Computed values

Crystal & Symmetry & System & Method & Remark & ¹⁷O principal hyperfine coupling constant (smallest in magnitude) [MHz] & ¹⁷O principal hyperfine coupling constant (middle by magnitude) [MHz] & ¹⁷O principal hyperfine coupling constant (largest in magnitude) [MHz] & Core-polarisation term of the isotropic ¹⁷O HFCC [MHz] \\
\hline
monoclinic HfO$_2$ & - & lutetium–lutetium defect pair (Lu$_{Hf}$–Lu$_{Hf}$), charge -1, spin 1/2, about C1 symmetry, nucleus: O with 3 Hf at 2.05 to 2.15 Å, 2.68 Å from the atom with the most spin & HSE06 & this charge is never the stable one & -0.50 & -0.93 & -38.2 & 10.5 \\
theta-Al$_2$O$_3$ & C2/m & nitrogen–gallium defect pair (N$_{O}$–Ga$_{Al}$), charge 0, spin 1/2, on the Al site with 4 O at a mean 1.77 Å and the O site with 3 Al at a mean 1.79 Å, about C1 symmetry, nucleus: O with 3 Al at 1.75 to 1.88 Å, 2.85 Å from the atom with the most spin & HSE06 & - & 0.05 & 0.07 & -7.05 & 1.66 \\
monoclinic ZrO$_2$ & - & calcium–carbon defect pair (Ca$_{Zr}$–C$_{O}$), charge -1, spin 1/2, on the O site with 3 Zr at a mean 2.09 Å, about C1 symmetry, nucleus: O with 4 Zr at 2.12 to 2.27 Å, 2.7 Å from the atom with the most spin & HSE06 & - & -4.28 & -4.46 & -10.4 & 1.35 \\
A-type La$_2$O$_3$ & - & substitutional scandium impurity at the lanthanum site, charge -1, spin 1/2, about Cs symmetry, nucleus: O with 4 La at 2.32 to 2.43 Å, 2.34 Å from the atom with the most spin, mean of 2 alike & HSE06 & the cell is far too small for this state & 1.77 & 1.87 & -9.32 & 2.56 \\
antiferrodistortive SrTiO$_3$ & - & substitutional osmium impurity at the titanium site, charge +1, spin 3/2, about C1 symmetry, nucleus: O with 1 Os at 1.93 Å, 1 Ti at 2.06 Å and 2 Sr at 2.73 to 2.75 Å, 1.93 Å from the atom with the most spin & HSE06 & some of the distortion may be the host's own & 5.98 & -7.45 & -8.38 & 6.68 \\
MgO & Fm-3m & Al on Mg's site next to a vacancy of Mg, charge +1, spin 1, about C2v symmetry, nucleus: O with 6 Mg at 2.08 to 2.14 Å, 2.95 Å from the atom with the most spin, mean of 4 alike & HSE06 & - & 1.36 & 1.37 & -5.73 & 1.88 \\
cassiterite (SnO$_2$) & - & substitutional iridium impurity at the tin site, charge +1, spin 1, about D2h symmetry, nucleus: O with 1 Ir at 1.97 Å and 2 Sn at 2.09 to 2.12 Å, 1.97 Å from the atom with the most spin, mean of 4 alike & HSE06 & - & 3.57 & 4.73 & -23.9 & 7.12 \\
quartz (SiO$_2$) & P3$_2$21 & germanium–gallium defect pair (Ge$_{Si}$–Ga$_{Si}$), charge +1, spin 1, about C1 symmetry, nucleus: O with 1 Ge at 1.83 Å and 1 Ga at 1.95 Å, with the most spin & HSE06 & - & 41.1 & 42.9 & -157 & 56.4 \\
cubic Y$_2$O$_3$ & - & hydrogen–aluminum defect pair (H$_{i}$–Al$_{Y}$), charge +2, spin 1/2, on the Y site with 6 O at a mean 2.28 Å, about C1 symmetry, nucleus: O with 1 Al at 1.82 Å and 3 Y at 2.38 to 2.60 Å, 2.93 Å from the atom with the most spin & HSE06 & - & 1.63 & 1.85 & -17.9 & 5.38 \\
β-Ga$_2$O$_3$ & C2/m & vacancy–carbon defect pair (V$_{O}$–C$_{O}$), charge -1, spin 1/2, on the O site with 3 Ga at a mean 1.91 Å and the O site with 4 Ga at a mean 2.01 Å, about Cs symmetry, nucleus: O with 4 Ga at 1.89 to 2.06 Å, 1.89 Å from the atom with the most spin & HSE06 & this charge is never the stable one & -35.9 & -36.3 & -62.1 & 6.46 \\
alpha-quartz GeO$_2$ & P3$_1$21 & phosphorus–aluminum defect pair (P$_{Ge}$–Al$_{Ge}$), charge +1, spin 1/2, about C1 symmetry, nucleus: O with 1 Ge at 1.83 Å and 1 Al at 1.85 Å, with the most spin & HSE06 & HSE06, which gave the structure, may spread the hole too far & 72.0 & 74.3 & -290 & 103 \\
ordered Hf$_{0.5}$Zr$_{0.5}$O$_2$ & Pc & lanthanum–lanthanum defect pair (La$_{Zr}$–La$_{Zr}$), polar orthorhombic phase, Hf and Zr in alternate (001) planes, charge -1, spin 1/2, about C1 symmetry, nucleus: O with 1 O at 2.06 Å, 2 Hf at 2.17 to 2.36 Å and 2 Zr at 2.23 to 2.27 Å, 2.06 Å from the atom with the most spin & HSE06 & this charge is never the stable one & -11.3 & -11.9 & -210 & 56.7 \\